Calculated properties

Crystal; Symmetry; Case; Functional; Remark; Result; experiment
Ru₂CoNi; Pmmm, no. 47; -; MACE-MPA-0 (machine-learned potential); -; volume per atom 12 Å³/atom; -
BiSbSeTe₂; -; 2D form; PBE+D3; -; IP 5.1 eV; -
ordered In₀.₄Al₀.₆As₀.₈Sb₀.₂; Cm, no. 8; neutral Al vacancy (V_Al) (site 1 of 3), 30-atom cell, from the pure elements; PET-OMat-S+D3(BJ) (machine-learned potential); -; ΔE_f 3.5 eV; -
Ti2CrN3; Immm; (010) surface, 8.4 Å film; DFT-PBE; -; E_surf 1.1 J/m²; -
GeSc2Te4; -; Hg replacing Sc in a sheet, 1 of 8 replaced; DFT-PBEsol; doubtful; work function 5.4 eV; -
Al₃As₂Sb; Imm2, no. 44; -; PW91; doubtful: it includes the strain energy of another functional's geometry; ΔE_f -0.4 eV/atom; -
Zr₂NbMoN₄; Pmm2, no. 25; neutral interstitial H (Hᵢ), 32-atom cell, from the pure elements; DFT (LDA); -; ΔE_f 0.5 eV; -
Ni2GeSi; Pmc21; -; PET-OMat-S (machine-learned potential); -; bulk elastic modulus 148 GPa; -
PtO; P42/mmc; (101) surface, 5.3 Å film; DFT-PBEsol; doubtful; work function 5.6 eV; -
B1 lead telluride(110) slab; -; 4.6 Å film; vdW-DF2; -; conduction band minimum below the vacuum level 3.7 eV; PbTe (Fm-3m): electron affinity = 4.6 eV
ordered Ga₀.₅Al₁.₅O₃; R3, no. 146; Sn substituting for Al (Sn_Al) (site 1 of 3), 1 in 12; PBE+D3(BJ); doubtful: it includes the strain energy of another functional's geometry; substitutional energy 6.3 eV; -
ordered W₀.₂₅Mo₀.₇₅S₀.₅Se₁.₅; Cm, no. 8; Bi substituting for Mo (Bi_Mo) (site 1 of 3), 1 in 6; DFT-HSE06; doubtful; total spin moment m_s of the cell 1 μB; -